Compound	Case	Method	Remark	Result
an O vacancy with 2 N in place of 2 O beside it near the interface of orthorhombic Hf0.5Zr0.5O2(100) on amorphous SiO2	0.3 Å into the orthorhombic Hf0.5Zr0.5O2 from interface 1	DFT-HSE06	one site in one model; a metastable level; includes a wider rearrangement of the stack; this method missed its lab check	(+3/+2) charge transition level above the VBM of orthorhombic Hf₀.₅Zr₀.₅O₂ 1.95 eV
O vacancy with 2 N in place of 2 O beside it near the interface of orthorhombic Hf0.5Zr0.5O2(100) on amorphous Al2O3	in the amorphous Al₂O₃, 0.7 Å away from interface 1	DFT-r2SCAN	one site in one model; the same calculation in HSE06 missed its lab check	(+2/0) charge transition level above the VBM of orthorhombic Hf₀.₅Zr₀.₅O₂ 1.67 eV